crystal	space group	system	method	calculated E_gap [eV]
Ag2AsSe3	Imm2, #44	(1 0 0) face, 9.1 Å thin film	DFT-PBEsol	0.46
Ag9Cu	P4/m	(101) surface, 10.1 Å film	DFT (LDA)	0.00
Ir2Pd3	R-3m, #166	(10-11) face, 7.1 Å thin film	DFT-PBEsol	0.00
LaFeIrSi2	I-4m2	-	hybrid DFT (HSE06)	0.00